Simulation summary

Cd$_2$SnSiAs$_4$ in I$\bar{4}$, #82 by r²SCAN -> E$_{form}$ -0.20 eV atom⁻¹
melilite-type Sr$_2$MgSi$_2$O$_7$ by a fit to the RPA's screening (on r2SCAN's bands) -> screening parameter μ 1.40 Å⁻¹